First-principles data

When hydrogen interstitial in low-density a-InGaZnO$_4$ with a density of 5.24 g cm⁻³ (averaged over 5 sites surrounded by 1 In) is calculated with HSE06 (remark: a learned potential made the glass; not checked against measurements; in r2SCAN it would probably ionise first at some sites; a larger cell would probably lower r2SCAN's barrier at some sites), the lowest single-hop barrier (charge -1, from H on metal to a hydroxyl) is 0.83 eV.